CaLi2S2 (space group P-3m1) by HSE06+D3(BJ) => theoretical band gap E_g 4.4 eV